Simulation summary

* Cs6RbKAu4P4 (Cm): PET-MAD-S 1.6 (machine-learned potential) isotropic aggregate VS 1.087 km/s, θD from elastic constants 112.3 K
* SnGe2 (I-4m2), point defect Sb_Ge (next to 4 Sn), substitution level 1/20: HISS DOS within ~0.4 eV of EF 0.155 states/eV per atom
* InAlSe2 (R3m), (11-20) surface, 9.3 Å film: HISS calculated minimum direct energy gap 1.305 eV
* (100)-oriented PdGaAl surface (I4mm), slab thickness = 5.0 Å: DFT (PBEsol) WF 4.66 eV